An O atom (bonded to 1 In, 1 Ga and 2 Zn at 1.90 to 2.17 Å) (the higher in coupling of 2 such) in amorphous InGaZnO4 (defect-free, quenched sample 5) was studied in LAK on r2SCAN geometries (remark: such values missed their lab check; a learned potential made the glass), where its ¹⁷O C_Q equals -2.72 MHz.